Computed values

Formula & System & Theory & Remark & Result \\
\hline
amorphous In-Ga-Zn-O (In:Ga:Zn = 4:1:1) & In atom (bonded to 6 O; 3.84 Å from the defect) at an O vacancy (charge +2; the missing O was bonded to 2 In and 1 Ga; nearest metals In at 2.3 Å, Ga at 2.6 Å, In at 2.8 Å, Zn at 3.0 Å and In at 3.8 Å) & HSE06 on r2SCAN geometries & such values missed their lab check, which had only other elements; a learned potential made the glass; the sign means little, as η is near 1 & quadrupole coupling C_Q of ¹¹⁵In -144 MHz \\
amorphous In-Ga-Zn-O (In:Ga:Zn = 3:1:1) & In atom (bonded to 5 O; to 4 O without the defect; 3.85 Å from the defect) at interstitial H (charge -1; as a hydroxyl; nearest metals Ga at 2.5 Å, In at 2.6 Å, In at 2.6 Å, Ga at 2.6 Å and In at 3.1 Å) & DFT-r2SCAN & such values missed their lab check, which had only other elements; a learned potential made the glass; metals trap two of the electrons, and in HSE06 such forms are almost never as stable as charge +1 & quadrupole coupling C_Q of ¹¹⁵In -129 MHz; field-gradient asymmetry η 0.29 \\
glassy In$_2$O$_3$ & In atom (neighbours O at 2.06, 2.10, 2.15, 2.17 and 2.18 Å; nearest metal In at 2.93 Å; 2.42 Å from the defect) at an O vacancy (charge +2; the missing O was bonded to 4 In; nearest metals In at 2.4 Å, In at 2.4 Å, In at 2.4 Å, In at 2.5 Å and In at 3.1 Å) & HSE06 on r2SCAN geometries & such values missed their lab check, which had only other elements; a learned potential made the glass; the sign means little, as η is near 1 & quadrupole coupling C_Q of ¹¹⁵In -276 MHz; field-gradient asymmetry η 0.92 \\
In-Zn-O in the amorphous phase (In:Zn at. ratio 1:2) & In atom (bonded to 5 O; 2.98 Å from the defect) at interstitial H (charge +1; as a hydroxyl; nearest metals Zn at 2.5 Å, In at 2.6 Å, Zn at 2.6 Å, Zn at 2.6 Å and In at 3.0 Å) & DFT-r2SCAN & such values missed their lab check, which had only other elements; a learned potential made the glass; includes a lasting rearrangement of the glass & quadrupole coupling C_Q of ¹¹⁵In 158 MHz; field-gradient asymmetry η 0.26 \\
amorphous In-Ga-Zn-O (In:Ga:Zn = 2:1:3) & In atom (neighbours O at 2.10, 2.16, 2.19 and 2.20 Å; H at 1.80 Å; nearest metal Zn at 3.10 Å; 1.8 Å from the defect) at an O vacancy with one H 3.7 Å away (charge +1; as H on metal; the missing O was bonded to 3 In and 2 Zn; the metals nearest to the vacant site are Zn at 2.2 Å, In at 2.2 Å, In at 2.3 Å, In at 2.5 Å and Zn at 2.5 Å) & LAK on r2SCAN geometries & such values missed their lab check, which had only other elements; a learned potential made the glass; the sign means little, as η is near 1 & quadrupole coupling C_Q of ¹¹⁵In -228 MHz; field-gradient asymmetry η 0.96 \\
In-Zn-O in the amorphous phase (In:Zn at. ratio 2:1) & In atom (bonded to 5 O at 2.11 to 2.30 Å), sample 4, generated by quenching, no defect introduced & HSE06 on r2SCAN geometries & such values missed their lab check, which had only other elements; a learned potential made the glass; the sign means little, as η is near 1 & quadrupole coupling C_Q of ¹¹⁵In 244 MHz \\
In-Ga-O in the amorphous phase (In:Ga at. ratio 2:1) & In atom (bonded to 6 O at 2.08 to 2.39 Å), sample 3, generated by quenching, no defect introduced & DFT-r2SCAN & such values missed their lab check, which had only other elements; a learned potential made the glass & quadrupole coupling C_Q of ¹¹⁵In -139 MHz; field-gradient asymmetry η 0.74 \\
amorphous In-Ga-Zn-O (In:Ga:Zn = 1:2:1) & In atom (bonded to 6 O; to 7 O without the defect; 3.67 Å from the defect) at interstitial H (charge -1; as H on metal; nearest metals Ga at 1.6 Å, Zn at 2.6 Å, Ga at 2.8 Å, Zn at 2.9 Å and In at 3.0 Å) & DFT-r2SCAN & such values missed their lab check, which had only other elements; a learned potential made the glass; usually not the lowest form at this charge; includes a lasting rearrangement of the glass; the sign means little, as η is near 1 & quadrupole coupling C_Q of ¹¹⁵In 209 MHz; field-gradient asymmetry η 0.90 \\
In-Zn-O in the amorphous phase (In:Zn at. ratio 1:3) & In atom (bonded to 6 O; 3.78 Å from the defect) at an O vacancy (charge +2; the missing O was bonded to 1 In and 3 Zn; nearest metals Zn at 2.2 Å, Zn at 2.4 Å, Zn at 2.4 Å, In at 2.6 Å and Zn at 3.1 Å) & HSE06 on r2SCAN geometries & such values missed their lab check, which had only other elements; a learned potential made the glass & quadrupole coupling C_Q of ¹¹⁵In 217 MHz \\
In-Ga-O in the amorphous phase (In:Ga at. ratio 1:1) & In atom (bonded to 5 O; 3.10 Å from the defect) at interstitial H (charge +1; as a hydroxyl; nearest metals Ga at 2.5 Å, In at 2.7 Å, In at 2.7 Å, Ga at 2.8 Å and In at 3.1 Å) & HSE06 on r2SCAN geometries & such values missed their lab check, which had only other elements; a learned potential made the glass; the sign means little, as η is near 1 & quadrupole coupling C_Q of ¹¹⁵In 279 MHz \\
amorphous In-Ga-Zn-O (In:Ga:Zn = 3:2:1) & In atom (bonded to 6 O at 2.06 to 2.21 Å), sample 7, generated by quenching, no defect introduced & DFT-r2SCAN & such values missed their lab check, which had only other elements; a learned potential made the glass & quadrupole coupling C_Q of ¹¹⁵In 138 MHz; field-gradient asymmetry η 0.87 \\
amorphous In-Ga-Zn-O (In:Ga:Zn = 10:1:1) & In atom (bonded to 5 O; 3.38 Å from the defect) at interstitial H (charge -1; as a hydroxyl; nearest metals In at 2.6 Å, In at 2.6 Å, In at 2.8 Å, In at 2.9 Å and Zn at 2.9 Å) & HSE06 on r2SCAN geometries & such values missed their lab check, which had only other elements; a learned potential made the glass; metals trap two of the electrons, and in HSE06 such forms are almost never as stable as charge +1; includes a lasting rearrangement of the glass & quadrupole coupling C_Q of ¹¹⁵In -144 MHz \\
amorphous In-Zn oxide (In:Zn = 1:1) & In atom (bonded to 5 O; 2.47 Å from the defect) at an O vacancy holding two H (charge +2; as one H on metal and a hydroxyl; the missing O was bonded to 2 In and 2 Zn; nearest metals Zn at 1.9 Å, In at 2.1 Å, Zn at 2.6 Å, In at 3.0 Å and In at 3.6 Å) & DFT-r2SCAN & such values missed their lab check, which had only other elements; a learned potential made the glass & quadrupole coupling C_Q of ¹¹⁵In -146 MHz; field-gradient asymmetry η 0.63 \\
amorphous In-Ga-Zn oxide (In:Ga:Zn = 3:1:2) & In atom (bonded to 6 O; 3.81 Å from the defect) at an O vacancy (charge +2; the missing O was bonded to 2 In, 1 Ga and 1 Zn; nearest metals In at 1.9 Å, Ga at 2.0 Å, In at 2.6 Å, In at 2.9 Å and Zn at 3.2 Å) & DFT-r2SCAN & such values missed their lab check, which had only other elements; a learned potential made the glass; includes a lasting rearrangement of the glass; the sign means little, as η is near 1 & quadrupole coupling C_Q of ¹¹⁵In 229 MHz; field-gradient asymmetry η 0.97 \\
amorphous In-Ga-Zn-O (In:Ga:Zn = 2:3:1) & In atom (bonded to 6 O; 3.62 Å from the defect) at interstitial H (charge -1; as a hydroxyl; nearest metals Zn at 2.4 Å, Ga at 2.6 Å, In at 2.7 Å, In at 2.8 Å and Ga at 3.0 Å) & LAK on r2SCAN geometries & such values missed their lab check, which had only other elements; a learned potential made the glass; it may ionize in a larger cell; metals trap two of the electrons, and in HSE06 such forms are almost never as stable as charge +1 & quadrupole coupling C_Q of ¹¹⁵In -239 MHz \\
In-Ga-O in the amorphous phase (In:Ga at. ratio 3:1) & In atom (neighbours O at 2.10, 2.10, 2.22, 2.34 and 2.43 Å; H at 1.82 Å; nearest metal In at 3.23 Å; 1.82 Å from the defect) at interstitial H (charge -1; as H on metal; nearest metals In at 1.8 Å, In at 1.9 Å, Ga at 2.8 Å, In at 3.1 Å and In at 3.4 Å) & HSE06 on r2SCAN geometries & such values missed their lab check, which had only other elements; a learned potential made the glass; usually not the lowest form at this charge & quadrupole coupling C_Q of ¹¹⁵In -294 MHz; field-gradient asymmetry η 0.82 \\
In-Ga-O in the amorphous phase (In:Ga at. ratio 1:2) & In atom (bonded to 6 O at 2.08 to 2.38 Å), sample 8, generated by quenching, no defect introduced & HSE06 on r2SCAN geometries & such values missed their lab check, which had only other elements; a learned potential made the glass & quadrupole coupling C_Q of ¹¹⁵In 207 MHz \\
a-InGaZnO$_4$ obtained at a quenching rate of 3 K ps⁻¹ & In atom (with a share of the trapped electrons; neighbours O at 2.14, 2.20, 2.21, 2.24 and 2.65 Å; nearest metal In at 2.67 Å; 5.9 Å from the defect) at interstitial H (charge -1; as a hydroxyl; nearest metals Ga at 2.4 Å, Zn at 2.4 Å, In at 2.5 Å, In at 2.8 Å and Ga at 3.3 Å) & LAK on r2SCAN geometries & such values missed their lab check, which had only other elements; a learned potential made the glass; it may ionize in a larger cell; metals trap two of the electrons, and in HSE06 such forms are almost never as stable as charge +1; includes a lasting rearrangement of the glass; the sign means little, as η is near 1 & quadrupole coupling C_Q of ¹¹⁵In -166 MHz; field-gradient asymmetry η 0.85 \\
In-Zn-O in the amorphous phase (In:Zn at. ratio 5:1) & In atom (bonded to 6 O; 3.67 Å from the defect) at interstitial H (charge +1; as a hydroxyl; nearest metals Zn at 2.4 Å, In at 2.6 Å, Zn at 2.7 Å, In at 2.7 Å and In at 2.8 Å) & DFT-r2SCAN & such values missed their lab check, which had only other elements; a learned potential made the glass; the sign means little, as η is near 1 & quadrupole coupling C_Q of ¹¹⁵In 120 MHz; field-gradient asymmetry η 0.91 \\